Simulation summary

* aqueous Ge-O scission with H3PO4 as the etching species (Ge(OH)2F-OSiH3 cluster for SiGe oxide), microsolvated by 3 extra waters, 1 mol/L etchant, associative route: r2SCAN-D4/SMD//B3LYP-D4 (remark: this method missed its lab check; the change with temperature is unreliable) log10 of the Eyring rate constant per bond (s⁻¹) at 80 °C and 1 M etchant 5.4, log10 of the Eyring rate constant per bond (s⁻¹) at 160 °C and 1 M etchant 4.9
* aqueous-phase silicon–oxygen bond scission by OH⁻ in silicon oxynitride modeled as the Si(OSiH3)2(NH2)-OSiH3 cluster, microsolvated by 3 extra waters, 1 mol/L etchant, associative route: r2SCAN-D4/SMD//B3LYP-D4 (remark: this method missed its lab check; the change with temperature is unreliable) log10 of the Eyring rate constant per bond (s⁻¹) at 80 °C and 1 M etchant 4.8
* the aqueous cleavage of the Si-N bond of Si(NHSiH3)2F-NHSiH3 (a cluster model of silicon nitride) by H2O2 (keeping its O-O bond), 3 further explicit waters, etchant at 1 mol/L, associative path: ωB97M-V/C-PCM//B3LYP-D4 (remark: this method missed its lab check; the change with temperature is unreliable; ωB97M-V's Si-N barriers are far below those from measured etch rates) log10 of the Eyring rate constant per bond (s⁻¹) at 80 °C and 1 M etchant -0.9
* Ge-O bond-breaking step for Ge (cluster model GeH(GeH3)2-OH) reacting with HF in water, microsolvated by 3 extra waters, 1 mol/L etchant, associative route: PBE0-D3(BJ)/SMD//B3LYP-D4 (remark: this method missed its lab check; the change with temperature is unreliable) log10 of the Eyring rate constant per bond (s⁻¹) at 80 °C and 1 M etchant 1.7
* silicon nitride wet-etch step in which H2O cleaves the Si-N bond of the model cluster Si(OH)2F-NHSiH3 in aqueous solution, model with 3 extra explicit waters, reacting associatively in pure water: LC-ωPBE-D3(BJ)/SMD//B3LYP-D4 (remark: this method missed its lab check; the change with temperature is unreliable; ωB97M-V's Si-N barriers are far below those from measured etch rates) log10 of the reaction rate per bond in 1/s from the Eyring equation for pure water at 80 °C 3.2, log10 of the reaction rate per bond in 1/s from the Eyring equation for pure water at 160 °C 3.1
* aqueous Si-Si bond breaking by H2O with the aid of 1,2-diaminoethane for silicon modeled as a Si(SiH3)(OH)2-SiH3 cluster, microsolvated by 3 extra waters, 1 mol/L etchant, associative route: LC-ωPBE-D3(BJ)/SMD//B3LYP-D4 (remark: this method missed its lab check; the change with temperature is unreliable) log10 of the Eyring rate constant per bond (s⁻¹) at 80 °C and 1 M etchant 3.1
* breaking of the Al-O bond in a cluster model of Al2O3, AlF2(H2O)-OAl(OH)2(H2O), on reaction with H3PO4 in the aqueous phase, explicit solvation by 3 further H2O, 1 mol dm⁻³ etchant, mechanism in which the metal first coordinates the new ligand: r2SCAN-D4/SMD//B3LYP-D4 (remark: this method missed its lab check; the change with temperature is unreliable; the metal has fewer neighbors than in many solids, so may react far more easily than its film; the metal may hold too few waters; ωB97M-V's barriers on metals are below measured ones; forms with a further bridge, which can be much lower, were left out) log10 of the Eyring rate constant per bond (s⁻¹) at 80 °C and 1 M etchant 7.9, log10 of the Eyring rate constant per bond (s⁻¹) at 160 °C and 1 M etchant 8.8
* the aqueous cleavage of the Si-Ge bond of Si(GeH3)(OH)2-GeH3 (a cluster model of SiGe) by water (helped by F⁻), 3 further explicit waters, etchant at 1 mol/L, direct path with no adduct: r2SCAN-D4/SMD//B3LYP-D4 (remark: this method missed its lab check; the change with temperature is unreliable; ωB97M-V's barriers for Ge and SiGe are far above those from measured etch rates) log10 of the Eyring rate constant per bond (s⁻¹) at 80 °C and 1 M etchant 3.4
* aqueous-phase scission of the Si-O linkage by HF with H3O⁺ in the Si(OSiH3)2(CH3)-OSiH3 cluster representing a low-κ organosilicate dielectric, adduct-free direct pathway, 1 M etchant as a preformed complex, 3 added explicit waters: r2SCAN-D4/SMD//B3LYP-D4 (remark: this method missed its lab check; the change with temperature is unreliable) common logarithm of the transition-state theory (TST) rate per bond per second with 1 molar pre-associated etchant at 80 °C -1.0
* the aqueous oxidation of the Ge-Ge bond of Ge(GeH3)3-GeH3 (a cluster model of germanium) by H2O2, 3 further explicit waters, etchant at 1 mol/L, one-step oxidation: r2SCAN-D4/SMD//B3LYP-D4 (remark: this method missed its lab check; the change with temperature is unreliable; B3LYP-D4 and ωB97M-V disagree, so the saddle may be misplaced; ωB97M-V's barriers for Ge and SiGe are far above those from measured etch rates) log10 of the Eyring rate constant per bond (s⁻¹) at 80 °C and 1 M etchant -5.2
* breaking of the Si-O bond in a cluster model of SiO2, Si(OSiH3)F2-OSiH3, on reaction with H2SO4 in the aqueous phase, 3 additional explicit water molecules, 1 M preassociated etchant, associative pathway: LC-ωPBE-D3(BJ)/SMD//B3LYP-D4 (remark: this method missed its lab check; the change with temperature is unreliable) common logarithm of the transition-state theory (TST) rate per bond per second with 1 molar pre-associated etchant at 80 °C 0.7, common logarithm of the transition-state theory (TST) rate per bond per second with 1 molar pre-associated etchant at 160 °C 1.0
* Si–N bond cleavage in Si(NH2)3-NHCH3 (a cluster model of SiCN) by OH⁻ in aqueous solution, microsolvated by 3 extra waters, 1 mol/L etchant, associative route: ωB97M-V/C-PCM//B3LYP-D4 (remark: this method missed its lab check; the change with temperature is unreliable; ωB97M-V's Si-N barriers are far below those from measured etch rates) log10 of the Eyring rate constant per bond (s⁻¹) at 80 °C and 1 M etchant -0.8
* aqueous cleavage of the Si-F bond of Si(OSiH3)2(OH)-F (a cluster model of fluorinated SiO2) by water, model with 3 extra explicit waters, reacting associatively in pure water: PBE0-D3(BJ)/SMD//B3LYP-D4 (remark: this method missed its lab check; the change with temperature is unreliable) log10 of the reaction rate per bond in 1/s from the Eyring equation for pure water at 80 °C 1.9, log10 of the reaction rate per bond in 1/s from the Eyring equation for pure water at 160 °C 2.2
* aqueous cleavage of the Si-O bond of Si(OH)3-OCH3 (a cluster model of deposited SiO2) by acid hydrolysis with H3O⁺, microsolvated by 3 extra waters, 1 mol/L etchant, associative route: ωB97M-V/C-PCM//B3LYP-D4 (remark: this method missed its lab check; the change with temperature is unreliable; probably too high, as the hydronium must stay beside the bond) log10 of the Eyring rate constant per bond (s⁻¹) at 80 °C and 1 M etchant 1.3, log10 of the Eyring rate constant per bond (s⁻¹) at 160 °C and 1 M etchant 1.5
* aqueous oxidation of the Si-H bond of Si-H on the dimer of a nine-atom cage cut from Si(100) and capped with H (a cluster model of silicon) by peracetic acid, 3 additional explicit water molecules, 1 M etchant, single-step oxidation: LC-ωPBE-D3(BJ)/SMD//B3LYP-D4 (remark: this method missed its lab check; the change with temperature is unreliable; B3LYP-D4 and ωB97M-V disagree, so the saddle may be misplaced) log10 of the Eyring rate constant per bond (s⁻¹) at 80 °C and 1 M etchant -12.1
* the aqueous cleavage of the Ge-O bond of GeH2(GeH3)-OH (a cluster model of germanium) by H2O2 (keeping its O-O bond), 3 further explicit waters, etchant at 1 mol/L, associative path: ωB97M-V/C-PCM//B3LYP-D4 (remark: this method missed its lab check; the change with temperature is unreliable) log10 of the Eyring rate constant per bond (s⁻¹) at 80 °C and 1 M etchant -4.2
* silicon–oxygen bond rupture by HF together with a second HF in water for the Si(CH3)3–OSiH3 cluster representing a low-k organosilicate, adduct-free direct pathway, 1 M etchant as a preformed complex, 3 added explicit waters: r2SCAN-D4/SMD//B3LYP-D4 (remark: this method missed its lab check; the change with temperature is unreliable) common logarithm of the transition-state theory (TST) rate per bond per second with 1 molar pre-associated etchant at 80 °C -1.2
* aqueous oxidation of the Si-C bond of Si(OH)3-CH2SiH3 (a cluster model of SiC or SiCO) by H2SO5, stepwise oxidation mechanism, with 3 additional explicit waters, etchant as a preformed complex at 1 M: r2SCAN-D4/SMD//B3LYP-D4 (remark: this method missed its lab check; the change with temperature is unreliable) common logarithm of the transition-state theory (TST) rate per bond per second with 1 molar pre-associated etchant at 80 °C -2.1, common logarithm of the transition-state theory (TST) rate per bond per second with 1 molar pre-associated etchant at 130 °C -1.5
* reaction of the SiGe model cluster Ge(SiH3)(OH)2-SiH3 with two molecules of HF in water that breaks the Ge–Si bond, adduct-free direct pathway, 1 M etchant as a preformed complex, 3 added explicit waters: PBE0-D3(BJ)/SMD//B3LYP-D4 (remark: this method missed its lab check; the change with temperature is unreliable; ωB97M-V's barriers for Ge and SiGe are far above those from measured etch rates) common logarithm of the transition-state theory (TST) rate per bond per second with 1 molar pre-associated etchant at 80 °C -10.8
* Si–Si scission by aqueous HF/H3O⁺ in Si(SiH3)2(OH)-SiH3 (Si cluster model), 3 additional explicit water molecules, 1 M preassociated etchant, associative pathway: LC-ωPBE-D3(BJ)/SMD//B3LYP-D4 (remark: this method missed its lab check; the change with temperature is unreliable) common logarithm of the transition-state theory (TST) rate per bond per second with 1 molar pre-associated etchant at 80 °C -9.6
* aqueous oxidation of the Si-H bond of Si(SiH3)3-H (a cluster model of silicon) by H2O2 with NH3, stepwise oxidation mechanism, with 3 additional explicit waters, etchant as a preformed complex at 1 M: ωB97M-V/C-PCM//B3LYP-D4 (remark: this method missed its lab check; the change with temperature is unreliable; probably too high, as this functional overestimates saddles with a long O-O bond) common logarithm of the transition-state theory (TST) rate per bond per second with 1 molar pre-associated etchant at 80 °C -7.8
* silicon–bromine bond cleavage by HF in aqueous media on a halogen-etched silicon surface modeled as a Si(SiH3)3–Br cluster, microsolvated by 2 extra waters, 1 mol/L etchant, associative route: LC-ωPBE-D3(BJ)/SMD//B3LYP-D4 (remark: this method missed its lab check; the change with temperature is unreliable) log10 of the Eyring rate constant per bond (s⁻¹) at 80 °C and 1 M etchant 3.3
* aqueous cleavage of the Si-O bond of SiH2(SiH3)-OH (a cluster model of silicon) by HF with H3O⁺, 3 additional explicit water molecules, 1 M preassociated etchant, associative pathway: PBE0-D3(BJ)/SMD//B3LYP-D4 (remark: this method missed its lab check; the change with temperature is unreliable) common logarithm of the transition-state theory (TST) rate per bond per second with 1 molar pre-associated etchant at 80 °C 4.5
* aqueous cleavage of the Si-O bond of SiH(OSiH3)2-OSiH3 (a cluster model of hydrogen silsesquioxane) by acid hydrolysis with H3O⁺, microsolvated by 3 extra waters, 1 mol/L etchant, associative route: ωB97M-V/C-PCM//B3LYP-D4 (remark: this method missed its lab check; the change with temperature is unreliable; probably too high, as the hydronium must stay beside the bond) log10 of the Eyring rate constant per bond (s⁻¹) at 80 °C and 1 M etchant -2.3, log10 of the Eyring rate constant per bond (s⁻¹) at 160 °C and 1 M etchant -1.4